wurtzite boron monophosphide (10$\bar{1}$0) surface, film thickness 8.3 Å; DFT (PBE); E$_{surf}$ 1.46 J/m²
Bi3 Sb1 Te6 (space group Cm), two-dimensional (2D) nanosheet, 2 layers thick; PBE+D3(BJ) (remark: doubtful); electron affinity (EA) 4.42 eV
Pd1 Pt1 Si2 (010) surface (space group P2$_{1}$/m), film thickness 3.6 Å; DFT (PBE); D(E) averaged from about 0.2 eV below to about 0.2 eV above E$_{F}$ 0.643 states/eV per atom
orthorhombic zinc germanium dinitride (100) surface, film thickness 10.8 Å; HSE06@PBE; electron affinity (EA) 4.01 eV
Mo6 W1 (001) surface (space group C2/m), film thickness 10.4 Å; RPBE; workfunction 3.11 eV
ordered GaAs$_{0.8}$Sb$_{0.2}$ (010) surface (space group Cm), film thickness 6.1 Å; HSE06@PBE; electron affinity (EA) 4.54 eV
ordered Hg$_{0.5}$Cd$_{0.5}$S$_{0.5}$Te$_{0.5}$ (11$\bar{2}$0) surface (space group R3m), film thickness 8.7 Å; DFT (PBEsol); E$_{surf}$ 0.19 J/m²
NbWSi4 (space group C2/m), (100) surface, 4.0 Å film; PET-MAD-S 1.6 (machine-learned potential); E$_{surf}$ 1.93 J/m²
As1 Br2 K1 Sn2 (11$\bar{2}$0) surface (space group P$\bar{6}$m2), film thickness 6.3 Å; SCAN (remark: doubtful: it includes the strain energy of another functional's geometry); E$_{surf}$ 0.32 J/m²
ordered Cd$_{0.5}$Zn$_{0.5}$Te (11$\bar{2}$0) surface (space group R3m), film thickness 6.8 Å; PBE0@PBE; calculated E$_{g}$ (direct) 2.990 eV
Pt1 Se1 Te1 (space group P3m1); r2SCAN meta-GGA; lattice constant a 3.905 Å; c lattice constant 5.401 Å
cadmium monoxide, film, in (001) orientation,, ≈12 Å thick, Cd → Zn substitution at the outermost Cd sites; DFT (PBEsol); average nearest-neighbor distance ⟨d$_{NN}$⟩ 2.181 Å; separation of the outermost nuclei along the surface normal 9.140 Å; separation between a replacement atom and the closest atom in the rest of the thin film 2.050 Å
HfZrSe4 (space group R-3m), (11-20) surface, 7.4 Å film; DFT (PBEsol); E$_{surf}$ 0.45 J/m²
disodium tetrasulfide (110) surface (space group I$\bar{4}$2d), film thickness 6.9 Å; HSE06@PBE; electron affinity (EA) 2.94 eV
Al2 B1 In3 N6 (space group P31m); DFT (PBE) (remark: doubtful); mean high-frequency relative permittivity 7.388; mean long-wavelength refractive index 2.718
rubidium hexafluorostannate(IV) (space group P$\bar{3}$m1); SevenNet-l3i5 (machine-learned potential); E$_{f}$ -2.80 eV atom⁻¹